First-principles data

MnNi7 [Im-3m] / r2SCAN / energy of formation: 0.01 eV per atom
FePSe [No. 71] / PET-OMat-S (machine-learned potential) / energy of formation: -0.06 eV per atom
ZrPd2In [P4/mmm] / AM05 (remark: doubtful: it includes the strain energy of another functional's geometry) / energy of formation: -0.62 eV per atom
Na2CdSiSe4 [I-42m] / PET-MAD-S 1.6 (machine-learned potential) / energy of formation: -0.90 eV per atom
MnNb<sub>2</sub>Se<sub>6</sub> [No. 12] / r2SCAN+rVV10 (remark: not the ground state) / energy of formation: -0.85 eV per atom
MoPt<sub>3</sub>S<sub>8</sub> [No. 12] / rev-vdW-DF2 / energy of formation: -0.47 eV per atom
Au<sub>5</sub>Ga<sub>3</sub> [No. 123] / PBEsol / energy of formation: -0.14 eV per atom
LaAu<sub>5</sub> [No. 216] / HSE06 / energy of formation: -0.52 eV per atom
In<sub>3</sub>BAs<sub>2</sub>Sb<sub>2</sub> [No. 156] / HSE06 (remark: doubtful: it includes the strain energy of another functional's geometry) / energy of formation: 0.17 eV per atom
Ta<sub>3</sub>PtS<sub>4</sub>Te<sub>4</sub> [No. 160] / LDA (remark: doubtful: it includes the strain energy of another functional's geometry) / energy of formation: -0.63 eV per atom
C<sub>10</sub>H<sub>8</sub>Br<sub>2</sub>F<sub>2</sub>Sb<sub>2</sub>Pt [No. 2] / r2SCAN+D3(BJ) / energy of formation: -0.06 eV per atom
BeHg<sub>2</sub>ZnTe<sub>4</sub> [No. 115] / PBEsol / energy of formation: -0.22 eV per atom
CaPdCu [No. 74] / SevenNet-0 (machine-learned potential) / energy of formation: -0.52 eV per atom
Ru<sub>4</sub>CuAl<sub>5</sub> [No. 123] / rSCAN (remark: doubtful: it includes the strain energy of another functional's geometry) / energy of formation: -0.64 eV per atom
TiMnGaC [No. 187] / WC (remark: doubtful: it includes the strain energy of another functional's geometry) / energy of formation: -0.50 eV per atom
CsIBr [No. 8] / HSE06 (remark: doubtful: it includes the strain energy of another functional's geometry) / energy of formation: -1.28 eV per atom